* pristine W(110), methanethiol adsorbed, in-plane cell area 1.13 nm²: r2SCAN+rVV10 change in the cell's dipole moment on adsorption (positive if its positive end points outward) 0.56 e Å, adsorption-induced work function change -0.91 eV, zero-point energy correction to the adsorption energy 0.06 eV, harmonic entropy change of adsorption, ΔS$_{ads}$(250 °C, 1 bar) -174 J/(mol K)
* pristine Ru(0001), pyridine adsorbed, in-plane cell area 1.01 nm²: r2SCAN+rVV10 change in the cell's dipole moment on adsorption (positive if its positive end points outward) 0.47 e Å, adsorption-induced work function change -0.87 eV, zero-point energy correction to the adsorption energy -0.07 eV
* amorphous Si$_3$N$_4$ film surface with NH$_2$ and NH site densities of 4.3 and 4.3 nm⁻², respectively, H2 adsorbed on a full inhibitor layer of 1,2,4-triazole (bound by triazole + NH2* → C2H2N3* + NH3; 3.4 per nm²), in-plane cell area 1.16 nm²: r2SCAN+rVV10 (remark: one patch of a glass that a learned potential made; the slab has a lower form) change in the cell's dipole moment on adsorption (positive if its positive end points outward) 0.01 e Å, zero-point energy correction to the adsorption energy 0.08 eV, harmonic entropy change of adsorption, ΔS$_{ads}$(250 °C, 1 bar) -88 J/(mol K)
* amorphous Ta$_2$O$_5$ surface with an OH density of 4.7 nm⁻², H2O adsorbed on a full inhibitor layer of acetylacetone (enol) (bound by Hacac + OH* → C5H7O2* + H2O; 3.1 per nm²), in-plane cell area 1.27 nm²: r2SCAN+rVV10 (remark: one patch of a glass that a learned potential made; the slab has a lower form) change in the cell's dipole moment on adsorption (positive if its positive end points outward) -0.22 e Å, zero-point energy correction to the adsorption energy 0.09 eV, harmonic entropy change of adsorption, ΔS$_{ads}$(250 °C, 1 bar) -131 J/(mol K)
* methyl-functionalized amorphous SiO$_2$ (model of SiOCH) with 2.8 Si-CH$_3$/nm² and 1.4 OH/nm², SiH3(NSi2H6) adsorbed, in-plane cell area 1.45 nm²: r2SCAN+rVV10 (remark: one patch of a glass that a learned potential made; the slab may have a lower form) change in the cell's dipole moment on adsorption (positive if its positive end points outward) -0.06 e Å, zero-point energy correction to the adsorption energy 0.03 eV, harmonic entropy change of adsorption, ΔS$_{ads}$(250 °C, 1 bar) -164 J/(mol K)
* amorphous Al2O3 with 7.2 OH per nm², HCOOH adsorbed, 1.11 nm² cell: r2SCAN+rVV10 (remark: includes a surface proton's move; one patch of a glass that a learned potential made; the slab has a lower form) change in the cell's dipole moment on adsorption (positive if its positive end points outward) 0.09 e Å, zero-point energy correction to the adsorption energy 0.04 eV, harmonic entropy change of adsorption, ΔS$_{ads}$(250 °C, 1 bar) -177 J/(mol K)
* bare Pt(111), tricarbonyl(cycloheptatriene)molybdenum adsorbed, 1.07 nm² cell: r2SCAN+rVV10 (remark: a lower, reacted state exists; crowded by its periodic images; its electronic state is in doubt; the adsorbed molecule has a nearly broken bond) change in the cell's dipole moment on adsorption (positive if its positive end points outward) 0.58 e Å, adsorption-induced work function change -0.98 eV, zero-point energy correction to the adsorption energy -0.05 eV, harmonic entropy change of adsorption, ΔS$_{ads}$(250 °C, 1 bar) -261 J/(mol K)
* Cu2O(100) with 5.6 bridging OH per nm² (a model of copper's native oxide), carrying the product of O-H* + Ru(PhEt)(Et-chd) → O-Ru(PhEt)(Et-chd·H)*, H2 adsorbed, 1.43 nm² cell: r2SCAN+rVV10 change in the cell's dipole moment on adsorption (positive if its positive end points outward) 0.00 e Å, zero-point energy correction to the adsorption energy 0.04 eV, harmonic entropy change of adsorption, ΔS$_{ads}$(250 °C, 1 bar) -65 J/(mol K)
* pristine Cu(110), butanethiol adsorbed, in-plane cell area 1.08 nm²: r2SCAN+rVV10 change in the cell's dipole moment on adsorption (positive if its positive end points outward) 0.60 e Å, adsorption-induced work function change -1.04 eV, zero-point energy correction to the adsorption energy 0.00 eV, harmonic entropy change of adsorption, ΔS$_{ads}$(250 °C, 1 bar) -177 J/(mol K)
* pristine Mo(110), tricarbonyl(cycloheptatriene)molybdenum adsorbed, in-plane cell area 1.12 nm²: r2SCAN+rVV10 (remark: the adsorbed molecule has a nearly broken bond) change in the cell's dipole moment on adsorption (positive if its positive end points outward) 0.35 e Å, adsorption-induced work function change -0.63 eV, zero-point energy correction to the adsorption energy -0.24 eV, harmonic entropy change of adsorption, ΔS$_{ads}$(250 °C, 1 bar) -244 J/(mol K)
* Si(100)-(2×1) with two Cl per dimer, one on each dimer atom, SiH3Cl adsorbed, in-plane cell area 1.18 nm²: r2SCAN+rVV10 change in the cell's dipole moment on adsorption (positive if its positive end points outward) -0.02 e Å, zero-point energy correction to the adsorption energy 0.02 eV, harmonic entropy change of adsorption, ΔS$_{ads}$(250 °C, 1 bar) -124 J/(mol K)
* O-covered TiN(111) (1 ML O in the sites the next N layer would occupy), 1/3 of the O carrying H, tricarbonyl(1,3-cyclohexadiene)ruthenium adsorbed, in-plane cell area 0.93 nm²: r2SCAN+rVV10 change in the cell's dipole moment on adsorption (positive if its positive end points outward) 0.00 e Å, adsorption-induced work function change 0.01 eV, zero-point energy correction to the adsorption energy 0.03 eV, harmonic entropy change of adsorption, ΔS$_{ads}$(250 °C, 1 bar) -195 J/(mol K)